Computed values

Calculations on ordered W0.25Mo0.75O3 (Pm) (+1.5% uniaxial strain along [100]) with r2SCAN+SOC yield a hole effective mass (harmonic mean over directions) of 1.795 mₑ. With PBE+D3(BJ), we obtain for ordered Sn0.5Ge0.5AlO3 (R3) a hole effective mass (harmonic mean over directions) of 1.611 mₑ. Calculations on Ga2BP3 (Imm2) (+3% biaxial strain in the (001) plane) with r2SCAN+D4 yield a hole effective mass (harmonic mean over directions) of 0.240 mₑ, a ΔE vs. the undeformed cell of 18.05 meV atom⁻¹ and a mean in-plane stress (negative in compression) of 5.479 GPa. With PBEsol, we obtain for a nanosheet of ordered GeS1.5Se0.5 (remark: doubtful: the gap is so narrow that the bands may be inverted) a hole effective mass (harmonic mean over directions) of 0.328 mₑ.